Simulation summary

When a zirconium antisite on the barium site in barium zirconium oxide Ba2Zr7O16 (space group R-3) is calculated with r2SCAN with HSE06 band edges (remark: further charges may be stable), the transition level above valence band (+2/+1) is 4.46 eV and the transition level below conduction band (+2/+1) is 0.96 eV.
When a defect pair of silicon-site phosphorus and silicon-site vanadium in 4H-silicon carbide (space group P63mc) is calculated with HSE06, the transition level above valence band (+2/+1) is 0.54 eV, the transition level below conduction band (+2/+1) is 2.60 eV, the transition level above valence band (+1/0) is 1.51 eV and the transition level below conduction band (+1/0) is 1.63 eV.
When beta-MgPd3(110) (space group Pm-3m) (a half layer of Pd termination above MgPd) is calculated with r2SCAN, the work function is 4.47 eV.
When the indium vacancy in indium gallium nitride InGa3N4 (space group P3m1) (reservoirs: phases into which the host would decompose) is calculated with r2SCAN with HSE06 band edges (remark: further charges may be stable), the formation energy with Fermi level at valence band top (charge -3) is 10.48 eV.